amorphous InGaZnO4 with a low mass density of 5.24 g cm⁻³, 24 Zn atoms, defect-free, quenched sample 3; HSE06 on r2SCAN geometries (remark: such values missed their lab check; a learned potential made the glass); mean size of the quadrupole coupling C_Q of ⁶⁷Zn (over all) 30.2 MHz; mean size of the quadrupole coupling C_Q of ⁶⁷Zn (over the 21 bonded to 4 O) 28.5 MHz